Computed values

Compound & Symmetry & Case & Functional & Surface energy σ [J/m²] \\
\hline
HgSnCO & R3m & (11$\bar{2}$0)-oriented surface, 14.5 Å thick layer & SevenNet-0 (machine-learned potential) & 0.61 \\
hexagonal La$_2$O$_3$ & - & (0001)-oriented surface, 6.0 Å thick layer & GGA-PBE & 0.67 \\
CaYAsS & P4/mmm & (110)-oriented surface, 8.5 Å thick layer & GGA-PBEsol & 0.66 \\
TaMoCN & P3m1 & (11-20) surface, 8.8 Å film & GGA-PBE & 2.48 \\